Computed values

r2SCAN+rVV10 gives Rb4PaNp3Te8 (No. 166) an average net Bader charge per Rb atom of 0.77 e, an average net Bader charge per Pa atom of 1.84 e, an average net Bader charge per Np atom of 1.65 e and an average net Bader charge per Te atom of -1.23 e.
r2SCAN+rVV10 predicts that RbGaBr3 (No. 14) has an average net Bader charge per Rb atom of 0.86 e, an average net Bader charge per Ga atom of 0.96 e and an average net Bader charge per Br atom of -0.61 e.
r2SCAN+rVV10 gives zinc blende cadmium selenide (No. 216) an average net Bader charge per Cd atom of 0.81 e and an average net Bader charge per Se atom of -0.81 e.
r2SCAN+rVV10 predicts that RbBiMgTe3 (No. 11) has an average net Bader charge per Rb atom of 0.80 e, an average net Bader charge per Bi atom of 0.85 e, an average net Bader charge per Mg atom of 1.59 e and an average net Bader charge per Te atom of -1.08 e.